isolated Zr adatom on a 1T-ZrS₂ monolayer | r²SCAN+rVV10 (remark: may depend on the cell and k-mesh) | distance to the nearest S atom (at the easiest hop's saddle) 2.39 Å | height above the clean surface's outermost atom (at the easiest hop's saddle) 0.93 Å | Bader charge (at the easiest hop's saddle) 1.50 e | magnitude of its Hirshfeld spin moment (at the easiest hop's saddle) 0.20 μB
a single Co adatom on monolayer WS2 under 1.5% of biaxial tension | r²SCAN+rVV10 | distance to the nearest S atom (at the easiest hop's saddle) 2.04 Å | height above the clean surface's outermost atom (at the easiest hop's saddle) 1.02 Å | Bader charge (at the easiest hop's saddle) 0.53 e | magnitude of its Hirshfeld spin moment (at the easiest hop's saddle) 1.29 μB